Calculated properties

Task: estimate the harmonic transition-state theory on r²SCAN+rVV10//rev-vdW-DF2 result for the elementary step *Al(CH3) + *H → *Al + *CH4 over Ru(10-11) (remark: the same calculation in rev-vdW-DF2 missed its lab check on barriers; a lower path, on which other bonds change too, may exist).
Answer: log10 of the forward rate constant in s⁻¹ at 200 °C, per site at unit coverages -6.2, log10 of the forward rate constant in s⁻¹ at 300 °C, per site at unit coverages -2.9, log10 of the forward rate constant in s⁻¹ at 400 °C, per site at unit coverages -0.5 and log10 of the backward rate constant in site⁻¹ s⁻¹ at 300 °C and unit coverages 1.9